First-principles data

trigonal MnZnTe2 (P-3m1) by GGA-PBEsol -> net magnetic moment 1.11 μB per atom
monoclinic Pt8GeSi7 (Cm), biaxially strained by +1% in the (010) plane by optB88-vdW -> volume 15.9 Å³ per atom
tetragonal Al5As4Sb (I-4m2), biaxially strained by -0.5% in the (001) plane by GFN1-xTB (tight binding) -> energy relative to the unstrained cell 0.256 meV/atom, mean in-plane stress, positive in tension -0.379 GPa
Ti2Si4C5 (R-3m) by r²SCAN+SOC (remark: doubtful: it includes the strain energy of another functional's geometry) -> formation energy -0.32 eV per atom